First-principles data

| compound | system | method | remark | E_b = E_slab + E_atom − E_slab+atom [eV] |
|---|---|---|---|---|
| a single Ru adatom on 4H-SiC(0001), with one H on each top Si atom | including any reaction with the surface | rev-vdW-DF2 | the same calculation in r2SCAN+rVV10 missed its lab check; it reacts with the surface, and a lower structure may well be missing | 4.16 |
| single Nb adatom on clean InP(110) | reacted surface configurations included | rev-vdW-DF2 | the same calculation in r2SCAN+rVV10 missed its lab check; may include a change of the surface itself; an atom lies within the surface; it reacts with the surface, and a lower structure may well be missing; the program warned about an electronic state | 6.38 |
| isolated Mg atom adsorbed on the bare (10-10) facet of wurtzite ZnO | adsorption only, no surface reaction | PBEsol | the same calculation in r2SCAN+rVV10 missed its lab check; rests on an intact structure that is metastable against reacting with the surface | 1.97 |
| single In adatom on clean Ge(100)-p(2×2) with buckled dimers | adsorption only, no surface reaction | rev-vdW-DF2 | the same calculation in r2SCAN+rVV10 missed its lab check | 2.44 |
| single zinc atom on the clean, distorted (100) face of cubic TaN | adsorption only, no surface reaction | r2SCAN+rVV10 | this method missed its lab check; the slab's magnetism may be an artefact; a soft, vacancy-free slab, unlike the real crystal | 0.81 |
| individual Fe adatom on the (2×1) reconstruction of Si(100) with all dimer atoms singly H-terminated | reacted surface configurations included | HSE06+D3(BJ)//r2SCAN+rVV10 | the same calculation in r2SCAN+rVV10 missed its lab check; an atom lies within the surface; it reacts with the surface, and a lower structure may well be missing | 2.12 |
| a single Sb adatom on bare ZrN(100) | unreacted with the surface | RPBE | the same calculation in r2SCAN+rVV10 missed its lab check | 2.58 |
| isolated Fe adatom on an h-BN monolayer | adsorption only, no surface reaction | rev-vdW-DF2 | the same calculation in r2SCAN+rVV10 missed its lab check | 0.29 |
| Zn monomer on Ag(111) | adsorption only, no surface reaction | RPBE | the same calculation in r2SCAN+rVV10 missed its lab check | 0.35 |
| a single Ta adatom on Rh(111) | unreacted with the surface | PBEsol | the same calculation in r2SCAN+rVV10 missed its lab check | 8.70 |